First-principles data

wurtzite AlN with Lu on 16.7% of the cation sites, (0001) film at +1% biaxial strain, one quasi-random Al40Lu8N48 cell, single domain
functional: LDA
remark: the same calculation in r2SCAN+rVV10 missed its lab check
effective d33 of a film clamped by its substrate, along the film normal: 9.01 pm/V

amorphous Ga-Zn-O with Ga:Zn = 1:1, O atom (bonded to 2 Ga and 2 Zn; to 2 Ga and 1 Zn without the defect; 3.89 Å from the defect) at interstitial H (charge -1; as H on metal; nearest metals Ga at 1.6 Å, Ga at 2.2 Å, Ga at 3.0 Å, Zn at 3.1 Å and Zn at 3.3 Å)
functional: HSE06 on r2SCAN geometries
remark: such values missed their lab check; a learned potential made the glass; usually not the lowest form at this charge; the sign means little, as η is near 1
¹⁷O NMR quadrupolar coupling parameter C_Q: -1.60 MHz

non-crystalline Si3N4 functionalized with NH2 at 4.3 groups/nm² and NH at 4.3 groups/nm², C atom (in C2H4; bonded to 2 H and C, and to N of the surface) of reacted C2H4 (inserted into a surface Si-N bond), areal coverage of 0.86 per square nanometer
functional: r2SCAN on r2SCAN+rVV10 geometries
remark: one small patch, and a learned potential made the glass; the surface is metastable, as it has a lower form; other products may be lower
Bader charge on C in the ground state: 0.33 e
Bader charge of C with the core hole (hole charge included): -0.79 e
change in adsorbate Bader electron population from the ground state to the core-hole state (overestimates electron transfer): 0.73

the reaction cyclo[CCH2CH2CHCHCHCH2CH]* → cyclo[CCCH2CH2CHCHCHCH2]* + H* on Al/Ir-terminated IrAl(110)
functional: RPBE//rev-vdW-DF2
remark: not checked against measurements
reaction energy for separately adsorbed reactants and products: -0.62 eV

hcp Ru(0001) roughened by 0.25 monolayer of its own atoms on random lattice sites, averaged over 2 independent structures, in-plane cell area 101 Å²
functional: r²SCAN
remark: not checked against measurements
k∥-conserving fraction of electron reflection: 0.34
fraction of electrons reflected into a different band: 0.51

ScF3(100) slab at its fivefold-coordinated site, reaction Sc(TMEDA)* + 3 F* → Sc vacancy + ScF3(TMEDA)(g) (TMEDA = tetramethylethylenediamine) at a top Sc atom (originally bonded to 5 F), 1.62 nm² supercell
functional: ωB97M-V//r2SCAN+rVV10
remark: not checked against measurements; the vacancy's form may be peculiar to r2SCAN+rVV10
ΔE_des of the etch product: 5.38 eV

Ge–H bond breaking by F⁻ attack on GeH2(SiH3)-H in water (cluster model for SiGe), 3 additional explicit water molecules, 1 M etchant, direct pathway without adduct formation
functional: PBE0-D3(BJ)/SMD//B3LYP-D4
remark: this method missed its lab check; ωB97M-V's barriers for Ge and SiGe are far above those from measured etch rates
activation free energy at 25 °C (largest rise from the reactants or any earlier minimum): 175.9 kJ/mol
log10 of the pseudo-first-order Eyring rate constant per bond in s⁻¹ at 25 °C and 1 mol/L etchant: -18.0

amorphous In-Ga-Zn-O (In:Ga:Zn = 4:1:1), Ga atom (bonded to 4 O at 1.83 to 1.88 Å), no defects, quench #1
functional: HSE06 on r2SCAN geometries
remark: such values missed their lab check; a learned potential made the glass
⁷¹Ga quadrupole coupling constant (C_Q): -13.4 MHz

gas-phase reaction WCl4 + SiH4 → WHCl3 + SiH3Cl
functional: CCSD(T)//PBE0-D3(BJ)
remark: not checked against measurements; oxidative addition wasn't searched
apparent enthalpy barrier of the single step at 298 K, relative to infinitely separated reactants: 80.9 kJ/mol

amorphous In-Ga-Zn oxide (In:Ga:Zn = 1:3:6), Zn atom (bonded to 4 O; 3.42 Å from the defect) at an O vacancy holding one H (charge -1; as H on metal; the missing O was bonded to 2 Ga and 2 Zn; nearest metals Ga at 1.3 Å, Zn at 1.8 Å, Zn at 2.0 Å, Zn at 3.1 Å and Ga at 3.6 Å)
functional: r²SCAN
remark: not checked against measurements; a learned potential made the glass; metals trap two of the electrons, and in HSE06 such forms are almost never as stable as charge +1; includes a lasting rearrangement of the glass; without the cell's charged background, about 0.2 eV higher per unit of positive charge; with the core hole its sign may differ
initial-state Zn 1s core-level shift (CLS) from the mean Zn binding energy in the defect-free film: -0.12 eV
ΔEB(Zn 1s, initial state) with respect to the same site in the defect-free cell: -0.04 eV

Sr2N [R-3m], r2SCAN structure
functional: GGA-PBEsol
remark: without dispersion, so weakly bound layers or chains may lie too far apart
average Fermi velocity: 4.72 ×10⁵ m/s

SnF3 + I channel of gas-phase SnF3I dissociation
functional: CCSD(T)//ωB97X-D3(BJ)
remark: not checked against measurements
bond dissociation energy at 0 K: 2.52 eV

α-aluminum fluoride [R-3c], Cr dopant on an Al site (Cr_Al)
functional: DD-RSH-CAM
remark: less sure for a partly filled d or f shell; the carriers may be the host's own; a charge may not be stable; the host's gap may be too wide; this method missed its lab check
transition level ε(+/3+) measured from the VBM: 1.39 eV
transition level ε(+/3+) measured down from the CBM: 14.13 eV

H interstitial defect in a low-density amorphous InGaZnO4 network (4.75 g cm⁻³), average over sites
functional: HSE
remark: a learned potential made the glass; not checked against measurements; some of its traps are shallow in r2SCAN, and may ionise in a larger cell
energy of a hydroxyl group with two neighbouring trapped electrons, referenced to the hydride (net charge -1): -0.58 eV

clean (111) facet of Cu, reaction Et2S2 → C2H5S* + C2H5S* (Et2S2 = diethyl disulfide), surface cell area 0.88 nm²
functional: rev-vdW-DF2//r2SCAN+rVV10
remark: not checked against measurements
ΔE_rxn (separated reactants → adsorbed products): -2.29 eV

gaseous antimony triiodide (SbI3), Sb atom (bonded to 3 I), one molecule in free space
functional: HSE06 ΔSCF on r2SCAN+rVV10 geometries
remark: its lab check passed, but lacked some of these elements
Sb 3d5/2 XPS peak shift in binding energy, referenced to Sb with 3 bonded H neighbours in SbH3 vapour: 1.15 eV